DFT results

Cu4SeO in P-43m by vdW-DF3-opt1 (remark: doubtful: the cell and its end members may not have kept one structure) → energy of mixing from Cu2O and Cu2Se in the Pn-3m structure -6.160 meV/atom